Computed values

amorphous InGaZnO4 (cooled at 3 K/ps), O atom (neighbours Zn at 1.94 Å (which has 4 O), Zn at 2.03 Å (4 O), Zn at 2.11 Å (4 O), In at 2.13 Å (6 O); 3.46 Å from the defect) at an O vacancy (charge +2; the missing O was bonded to 2 In and 2 Zn; nearest metals Zn at 2.1 Å, In at 2.2 Å, In at 2.3 Å, Zn at 2.5 Å and Ga at 2.7 Å), 1 eV broadening, energy scale calibrated to ZnO's measured peak by r2SCAN with half a core hole (remark: not checked against measurements; a learned potential made the glass; includes a lasting rearrangement of the glass) => O K-edge XAS peak cross-section (1st of 4 peaks) 1.19 Mb, σ$_{peak}$ (O K-edge, 2nd of 4 peaks) 1.00 Mb, O K-edge absorption cross section at the 3rd of 4 peaks 0.49 Mb, O K-edge NEXAFS peak height (absolute cross section, 4th of 4 peaks) 0.49 Mb
the reaction SiHCl3* → SiHCl2* + Cl* on Co/Si-terminated CoSi(100) precovered with 3.2 Me-amd per nm², 1.56 nm² cell, Me-amd: N,N'-dimethylacetamidinate by r2SCAN+rVV10//rev-vdW-DF2 (remark: the same calculation in rev-vdW-DF2 missed its lab check on clean surfaces' barriers; the layer rearranges into a lower form than its reference; the layer has a lower arrangement that the search missed; the barrier may be too low, as DFT didn't follow the whole path; the slab's lower magnetic state isn't used) => reverse reaction barrier with respect to separately adsorbed products 1.51 eV
amorphous In-Zn mixed oxide with a molar In-to-Zn ratio of 1:5, O atom (bonded to 4 Zn at 1.87 to 2.19 Å), no defects, quench #6 by LAK on r2SCAN geometries (remark: such values missed their lab check; a learned potential made the glass) => ¹⁷O NMR quadrupolar coupling parameter C_Q 3.02 MHz
SiO$_2$ on (1$\bar{1}$00) 4H-SiC, Si atom (bonded to 1 H at 1.74 Å and 4 C at 1.89 to 1.95 Å; bonded to the added H; 4.7 Å into the 4H-SiC from the interface) at interstitial H (charge -1; 5.5 Å into the 4H-SiC from the interface) in a stack by DFT-HSE06 (remark: one small model of the interface) => IAO atomic charge of silicon in the electronic ground state 1.04 e
alpha-aluminium oxide (space group R$\bar{3}$c, rhombohedral), Mg$_{\mathrm{Al}}$–N$_{\mathrm{O}}$ complex, charge 0, spin 1, about C1 symmetry, nucleus: Mg with 5 O at 1.90 to 2.13 Å and 1 N at 2.30 Å, part of the defect, 2.3 Å from the atom with the most spin by DFT-HSE06 (remark: the isotropic part lacks core polarization) => ²⁵Mg Fermi contact term a$_{iso}$ 0.88 MHz, ²⁵Mg axial hyperfine parameter b (A∥ = a + 2b) -0.60 MHz
gaseous MnH, name: manganese monohydride by binary-encounter-Bethe (BEB) theory on G0W0 levels//ωB97X-D3(BJ) (remark: not checked against measurements; a ground state's spin is unsure) => rate coefficient for ionization by electron impact (Maxwell–Boltzmann distribution, k_BT_e = 2 eV) 7.2e-16 m³/s, rate coefficient for ionization by electron impact (Maxwell–Boltzmann distribution, k_BT_e = 3 eV) 3.4e-15 m³/s, rate coefficient for ionization by electron impact (Maxwell–Boltzmann distribution, k_BT_e = 5 eV) 1.4e-14 m³/s, rate coefficient for ionization by electron impact (Maxwell–Boltzmann distribution, k_BT_e = 10 eV) 5e-14 m³/s
uncovered ($\bar{1}$11) face of HfO$_2$ in the monoclinic phase, one impact of a neutral 50 eV Xe atom, along the surface normal, aiming point 0.1 Å from the uppermost Hf atom, trajectory missing O at the top by 1.69 Å and Hf 0.9 Å below the top by 0.10 Å, 0 K slab, depth d > 0 below the host's highest atom, d < 0 above it by r2SCAN molecular dynamics (remark: one trajectory, not a mean) => ΔE$_{pot}$(t = 45.4 fs) 25.13 eV, ΔE$_{pot}$(t = 81.2 fs) 18.98 eV, ΔE$_{pot}$(t = 110.9 fs) 28.08 eV, ΔE$_{pot}$(t = 139.2 fs) 32.05 eV, ΔE$_{pot}$(t = 167.8 fs) 32.90 eV, ΔE$_{pot}$(t = 209.6 fs) 29.27 eV
gaseous PtMe2(cod), name: (1,5-cyclooctadiene)dimethylplatinum by G0W0@ωB97X-D3(BJ)//ωB97X-D3(BJ) (remark: not checked against measurements) => binding energy of occupied level 1 counted down from the HOMO, degenerate levels counted once 7.9 eV, binding energy of occupied level 2 counted down from the HOMO, degenerate levels counted once 8.8 eV, binding energy of occupied level 3 counted down from the HOMO, degenerate levels counted once 9.0 eV, binding energy of occupied level 4 counted down from the HOMO, degenerate levels counted once 9.0 eV, binding energy of occupied level 5 counted down from the HOMO, degenerate levels counted once 9.2 eV, binding energy of occupied level 6 counted down from the HOMO, degenerate levels counted once 11.3 eV